DFT results

crystal & symmetry & system & theory & remark & result \\
\hline
N4Sn3 & No. 220 & P = 20 GPa & DFT-LDA & doubtful: it includes the strain energy of another functional's geometry & ΔH relative to P63/m -312.0 meV atom⁻¹ \\
Al3In3Lu2 & No. 25 & in the unit cell of Lu2In3Ga3 & GGA-PBE & doubtful & DOS near EF (about ±0.2 eV) 0.380 states/eV per atom \\
antiperovskite Co4N & - & ferromagnetic & GGA-PBEsol & - & E_form 0.03 eV/atom \\
BIn4P5 & No. 8 & - & r²SCAN & - & shortest In nearest-neighbour distance 2.513 Å; maximum distance from In to its first-shell neighbors 2.577 Å \\